Simulation summary

[r2SCAN with HSE06 band edges] tetragonal chalcocite (Cu2S), chlorine on the sulfur site, growth conditions giving the lowest defect formation energy: defect formation energy of the +1 charge state for EF at the valence band edge = 0.28 eV, defect formation energy of the 0 charge state for EF at the valence band edge = 1.84 eV, defect formation energy of the -1 charge state for EF at the valence band edge = 3.55 eV
[r2SCAN+rVV10 with HSE06 band edges] HgCd2Te2Se [Cmc21], Cr on Cd's site: unpaired electron number in the q = +1 state = 3, unpaired electron number in the q = 0 state = 4